First-principles data

Formula & System & Functional & Remark & Result \\
\hline
gaseous NbF2Cl3 & name: trichlorodifluoroniobium & ωB97M-V//ωB97X-D3(BJ) & - & proportion of Nb 4d character in the extra electron's orbital in the optimised anion structure 66 %; proportion of Cl 3p character in the extra electron's orbital in the optimised anion structure 25 %; proportion of the added electron's orbital lying outside the occupied shells of the free atoms at the optimized anion geometry 7 %; root-mean-square radius of the excess electron's orbital at the optimized anion geometry 1.6 Å \\
gaseous Nb(NH2)3 & name: triamidoniobium & ωB97M-V//ωB97X-D3(BJ) & a ground state's spin is unsure & proportion of Nb 4d character in the extra electron's orbital in the optimised anion structure 93 %; proportion of H 1s character in the extra electron's orbital in the optimised anion structure 5 %; root-mean-square radius of the excess electron's orbital at the optimized anion geometry 1.4 Å \\